Calculated properties

* α-quartz SiO2, K interstitial paired with a substitutional Ge impurity at the Si site (K_i–Ge_Si), charge 0, spin 1/2, about C1 symmetry, nucleus: O with 1 Si at 1.59 Å and 1 Ge at 1.84 Å, 1.84 Å from the atom with the most spin: r²SCAN on HSE06 geometries (remark: this charge is never the stable one) ¹⁷O quadrupole coupling constant -4.12 MHz, atomic spin population (Voronoi partitioning) 0.172 electrons
* CHC* → C2* + H* on Si-terminated NbSi2(10-12) with 11.7 Si/nm² preadsorbed, simulation cell of 1.53 nm² in the surface plane: RPBE//rev-vdW-DF2 (remark: the layer has a lower arrangement that the search missed; the barrier may be too high, as the path starts above the reactants' lowest state; the surface itself rearranges; a lower path, on which other bonds change too, may exist) E_TS(covered) − E_TS(clean), both relative to the gas phase 1.16 eV
* Mo(NH)I*-to-Mo(HI)N* conversion on Mo/N-terminated beta-Mo2N(001): harmonic transition-state theory on RPBE//rev-vdW-DF2 (remark: the program warned about an electronic state; a lower path, on which other bonds change too, may exist) log10 of the forward rate constant in s⁻¹ at 200 °C -17.3, log10 of the forward rate constant in s⁻¹ at 300 °C -12.0, log10 of the forward rate constant in s⁻¹ at 400 °C -8.2
* surface reaction MoF6* + SiI3* ⟶ MoF5* + SiFI3* on the Si-terminated Mo5Si3(110) slab: optB88-vdW//rev-vdW-DF2 (remark: the same calculation in rev-vdW-DF2 missed its lab check; the path may rise further; a much lower path may exist; only an estimate, as no saddle converged; further bonds break past the saddle) activation energy relative to the separately adsorbed reactants 1.03 eV
* N_O near the a-Al2O3/a-InGaZnO4 interface, at a depth of 2.6 Å in amorphous Al2O3 from interface 2, 2-fold coordinated by Al: HSE06 hybrid DFT (remark: one site in one model; one charge is only metastable; includes a wider rearrangement of the stack; not converged with the cell's size; an unsure charge correction; its depth differs with its charge; this method missed its lab check; includes rebonding) 1D configuration coordinate offset ΔQ, charge states +4/+3 24.5 amu^½ Å
* non-crystalline Ga-Zn oxide of metal composition Ga:Zn = 2:1, O atom (bonded to 2 Ga and 1 Zn at 1.84 to 1.93 Å), defect-free, melt-quenched sample 5: LAK on r²SCAN geometries (remark: such values missed their lab check; a learned potential made the glass) nuclear quadrupole coupling constant C_Q of ¹⁷O 4.01 MHz
* a-SiOC (9 at.% C, H-free, Si42C10O64 supercell), reaction Si-O + CH3OH → Si-OCH3 + H-O of one molecule with one Si-O bond, one site chosen for a low-lying TS, d(Si–O) = 1.67 Å, ∠Si–O–Si = 133°, 4 O on the attacked Si, 2 Si on the leaving O: rev-vdW-DF2 on r²SCAN+rVV10 geometries (remark: barely checked against measurements; the glass is a bond-switching model; other bonds change too; probably about 0.2 eV too low, to judge by coupled cluster on molecules; includes the molecule's move from another atom, where it may react more easily) activation energy relative to the molecule's lowest-energy state next to the bond 0.62 eV
* LiTaO3(10-11) surface (space group R3c), stepped LiNbO3-type slab (16.9 Å thick, 5.47 × 9.09 Å cell, 86° between cell vectors), one of its two surfaces, O at 0.48 Å depth below the top atom: r2SCAN meta-GGA (remark: may depend on the slab's thickness; the slab may have begun to change phase, so it may depend on the thickness) q_Bader -1.27 e, nearest O–Ta separation 1.814 Å